alpha-quartz SiO₂, C–H complex (C_Si–Hᵢ), spin state with total moment 0 μB for defect charge +1 and 1 μB for defect charge 0, metastable form of the defect at charge 0
functional: HISS
remark: one charge is never the lowest (negative U); one vibration describes it poorly; such values missed their lab check
Huang-Rhys parameter for charge state +1, from the relaxed geometry of charge state 0: 41
effective phonon energy at charge +1, +1/0 configuration coordinate: 67 meV
Huang-Rhys parameter for charge state 0, from the relaxed geometry of charge state +1: 28
effective phonon energy at charge 0, +1/0 configuration coordinate: 70 meV
0 K emission peak width (FWHM) for capture of a CBM electron by the +1 charge state: 0.55 eV
emission FWHM at 0 K for hole capture in charge state 0: 0.83 eV